Computed values

1. amorphous In-Zn oxide (In:Zn = 1:2), In atom (bonded to 6 O; 3.60 Å from the defect) at an O vacancy holding one H (charge -1; as H on metal; the missing O was bonded to 4 Zn; nearest metals Zn at 1.6 Å, Zn at 1.6 Å, Zn at 1.8 Å, Zn at 2.1 Å and Zn at 3.3 Å): r2SCAN (remark: such values missed their lab check, which had only other elements; a learned potential made the glass; it may ionize in a larger cell; metals trap two of the electrons, and in HSE06 such forms are almost never as stable as charge +1) quadrupole coupling C_Q of ¹¹⁵In -267 MHz, field-gradient asymmetry η 0.76
2. the gas-phase ion-pair formation e⁻ + MgCp(iPr) → MgCp⁻ + iPr⁺ + e⁻: B2GP-PLYP-D3(BJ)//ωB97X-D3(BJ) (remark: not checked against measurements) thermochemical threshold energy at 0 K 8.57 eV
3. CHCC* → CHC* + C* on Hf/N-terminated HfN(100): optB88-vdW//rev-vdW-DF2 (remark: not checked against measurements) reaction energy (each species adsorbed separately) 1.16 eV
4. α-cristobalite SiO2(101) terminated by 4.9 non-geminal single silanol groups per nm², reaction O-H* + ZrCp(NMe2)3 → O-Zr(C5H5)(NMe2)2* + HNMe2 (first ligand exchange), 1.63 nm² simulation cell: ωB97M-V//r2SCAN+rVV10 (remark: r2SCAN+rVV10 missed its lab check on barriers; a barrierless path may exist; a higher saddle may lie on the way; the saddle covers only a later part of the step; the saddle covers only part of the step) reverse barrier (from the adsorbed products) 0.39 eV
5. a regular Hf-O bond near the interface of HfO2 on In-terminated InAs(001), 3.2 Å into the amorphous HfO2 from interface 1, the upper cation-terminated (001) face of InAs against HfO2, total charge 0, reaction: among the atoms of Hf-O + H2, a step that breaks In-O, In-O, O-Hf, O-Hf, Hf-O and H-H and forms In-O, In-H, O-Hf, O-H, O-Hf, Hf-O and Hf-O: RPBE (remark: one path at one site in one model; a more direct path may be much lower; not checked against measurements) forward barrier 0.64 eV, reverse barrier 0.45 eV
6. abstraction Ru(CH2CHCHCH2)(PhEt)(g) + O(g) → Ru(cyclo[C(CHCH3)CHCHCHCHCH])(CH2CHCHCH2)(g) + OH(g), PhEt: ethylbenzene: ωB97M-V//ωB97X-D3(BJ) (ωB97X-V for some structures) Eckart tunneling factor at the highest transition state (100 °C) 1, Eckart tunneling factor at the highest transition state (200 °C) 1, Eckart tunneling factor at the highest transition state (300 °C) 1, Eckart tunneling factor at the highest transition state (400 °C) 1
7. cubic InP in F-43m, point defect P_In, spin state with total moment 0 μB for defect charge +2 and 1 μB for defect charge +1: r2SCAN (remark: such energies were too low in their lab check) vertical emission energy if radiative (electron capture at charge +2) 0.10 eV, vertical photoionization energy (electron release from charge +1) 0.77 eV, vertical emission energy if radiative (hole capture at charge +1) 0.26 eV, vertical photoionization energy (hole release from charge +2) 0.93 eV
8. HfZrO4 in Pc, Ga_Hf–Ga_Hf pair, polar orthorhombic phase, Hf and Zr in alternate (001) planes, charge -1, spin 1/2, about C1 symmetry, nucleus: Zr with 7 O at 2.03 to 2.29 Å, 2.19 Å from the atom with the most spin: DD-PBE0 on HSE06 geometries (remark: this charge is never the stable one) net spin on the atom (in its Voronoi cell) -0.008 electrons
9. gas-phase reaction WBr5 + CH3OH → W(CH3O)Br4 + HBr: PBE0-D3(BJ)//ωB97X-D3(BJ) (remark: the same calculation in ωB97M-V missed its lab check on transition metals' reaction enthalpies; strong spin-orbit coupling is left out) reaction enthalpy at 298 K -35.7 kJ/mol
10. an extra Bi atom in amorphous Ta50N32O18, relaxed from the largest voids, mean over sites: RPBE on r2SCAN geometries (remark: the same calculation in r2SCAN missed its lab check; a learned potential made the glass; single hops understate the barrier to diffusion) barrier of the easiest single hop 2.05 eV, solution energy at the easiest hop's saddle (against bulk Bi) 4.57 eV
11. Al(CH3)2Cl(ads) on (Al,Sc)-terminated Al3Sc(111) with Cl preadsorbed at 8.6 nm⁻², periodic surface cell of 1.16 square nanometres: RPBE//rev-vdW-DF2 (remark: the same calculation in rev-vdW-DF2 missed its lab check on clean surfaces; an adsorbed state may be short-lived; it binds differently on the clean surface) change in adsorption energy from the clean surface (positive if weaker) 0.78 eV
12. clean (110) surface of GaP, etch step *GaCl + HCl(g) → *GaCl-Cl + H (on 1 P), where Cl is shared with Ga (HCl splitting its H-Cl bond; once the site has reacted with 1 HCl), in-plane supercell area: 1.25 nm2: r2SCAN+rVV10 length of the new Ga-Cl bond in the product 2.37 Å
13. H3O⁺-assisted cleavage of the Si-Si bond in the silicon model cluster Si(SiH3)3-SiH3 by HF in water, direct reaction with 1 M pre-associated etchant without forming an adduct, 3 extra explicit solvent waters: PBE0-D3(BJ)/SMD//B3LYP-D4 (remark: this method missed its lab check; the change with temperature is unreliable) log10 of the Eyring rate per bond in s⁻¹ (80 °C, 1 mol/L of preassociated etchant) -15.0
14. N on Si's site near the interface of pseudomorphic Si0.75Ge0.25 on Si(001), 0.3 Å on the Si side of interface 1, site bonded to 4 Si atoms: r2SCAN (remark: one site in one model; the same calculation in HSE06 missed its lab check) effective correlation energy U (charge 0) 0.54 eV
15. gaseous Se(SiMe3)2, name: bis(trimethylsilyl)selenium: binary-encounter-Bethe (BEB) theory on G0W0 levels//ωB97X-D3(BJ) (remark: not checked against measurements) total electron-impact ionization cross section at 10 eV 0.509 Å², total electron-impact ionization cross section at 12 eV 2.02 Å², total electron-impact ionization cross section at 15 eV 5.58 Å², total electron-impact ionization cross section at 20 eV 13.3 Å², total electron-impact ionization cross section at 30 eV 23.5 Å², total electron-impact ionization cross section at 50 eV 30.6 Å²
16. amorphous In-Ga-Zn oxide (In:Ga:Zn = 2:3:1), O atom (neighbours Ga at 1.84 Å (which has 4 O), In at 2.17 Å (5 O), In at 2.45 Å (5 O), In at 2.47 Å (6 O); 2.49 Å from the defect) at an O vacancy holding two H (charge 0; as two H on metals; the missing O was bonded to 1 In and 2 Ga; nearest metals Ga at 1.8 Å, In at 2.2 Å, Ga at 2.4 Å, Ga at 3.4 Å and Ga at 3.8 Å): LAK ΔSCF on r2SCAN geometries (remark: not checked against measurements; a learned potential made the glass) core-level O 1s binding-energy shift (relative to its element's mean in the defect-free film) -0.40 eV